First-principles data

- a-InGaZnO₄ model prepared by cooling at 3 K/ps, Ga atom (neighbours O at 1.81, 1.85 and 1.94 Å; nearest metal Zn at 2.99 Å; 1.82 Å from the defect) with the most spin in its sphere at an O vacancy (charge +1; the missing O was bonded to 1 In, 1 Ga and 2 Zn; nearest metals Ga at 1.8 Å, Zn at 2.1 Å, Zn at 2.5 Å, In at 2.6 Å and Ga at 3.5 Å): LAK on r2SCAN geometries (remark: a learned potential made the glass; it may ionize in a larger cell; this form is never the stable one in HSE06) s contribution to the local spin moment in the PAW sphere 0.071 electrons, l = 1 projected spin population in the atom's PAW augmentation sphere 0.075 electrons, on-site d spin population (PAW sphere) 0.010 electrons
- otherwise H-covered 4H-SiC(0001̄), reaction N2(g) → N2* (addition to dangling bonds; one N atom bonds to each site) at two neighbouring top atoms (bare C and bare C), 0.98 nm² supercell: transition-state theory on ωB97M-V//r2SCAN+rVV10 (remark: r2SCAN+rVV10 missed its lab check on barriers; a spin crossing wasn't calculated; its electronic state is in doubt) log₁₀ of the rate of crossing the barrier from the gas, per free site, in s⁻¹, at p = 1 Torr and T = 1100 °C 0.5, log₁₀ of the rate of crossing the barrier from the gas, per free site, in s⁻¹, at p = 1 Torr and T = 1350 °C 1.0, log₁₀ of the rate of crossing the barrier from the gas, per free site, in s⁻¹, at p = 1 Torr and T = 1600 °C 1.4
- monoclinic HfO2 (space group P21/c), N on O's site next to Si on Hf's site, charge +3, on the O site with 3 Hf at 2.04 to 2.14 Å, atom: N with 2 O at 1.42 to 1.46 Å, 1 Si at 1.82 Å and 1 Hf at 2.55 Å, part of the defect: PBEsol ΔSCF on r2SCAN geometries (remark: such values missed their lab check) N 1s core-level binding energy shift relative to substitutional N on the O site in charge state -1 6.61 eV
- CH₃C(CH₂)O* + O* -> CH₂C(CH₂)O* + OH* on Ru (101̄5): RPBE//rev-vdW-DF2 (remark: the barrier may be too low, as DFT didn't follow the whole path) ETS − EIS, with the reactants adsorbed separately as the initial state 1.57 eV
- romarchite (SnO), point defect Zr_{Sn}: DD-RSH-CAM (remark: an unsure finite-size correction; a charge may not be stable; less sure for a partly filled d or f shell; the host's gap may be too wide; this method missed its lab check) charge-state transition level (+/2+) referenced to the VBM 0.20 eV, charge-state transition level (+/2+) under the CBM 0.30 eV
- trimethyl(pyrrolidino)silane adsorbed on amorphous SiO2 with 4.1 OH per nm², not dissociated, surface concentration 0.69E14 cm-2: r2SCAN+rVV10 (remark: this method missed its lab check; one small patch, and a learned potential made the glass; the surface is metastable, as it has a lower form; at best metastable, as a reacted form is lower in r2SCAN+rVV10) adsorption energy (negative if bound) -1.16 eV
- the gas-phase dissociative ionization e⁻ + AsH2(OEt) → AsH(OEt) + H⁺ + 2 e⁻: B2GP-PLYP-D3(BJ)//ωB97X-D3(BJ) (remark: not checked against measurements) 0 K thermochemical threshold energy 16.47 eV
- amorphous In-Ga oxide (In:Ga = 3:1), In atom (bonded to 6 O; 3.85 Å from the defect) at an O vacancy holding two H (charge +2; as one H on metal and a hydroxyl; the missing O was bonded to 2 In and 2 Ga; nearest metals Ga at 2.0 Å, In at 2.2 Å, Ga at 2.2 Å, In at 2.7 Å and Ga at 3.4 Å): r²SCAN (remark: not checked against measurements; a learned potential made the glass; without the cell's charged background, about 0.2 eV higher per unit of positive charge; with the core hole its sign may differ) initial-state In 1s core-level binding energy shift relative to the In average in the defect-free film 0.56 eV, In 1s binding energy shift without final-state effects, relative to the same atom in the absence of the defect 0.12 eV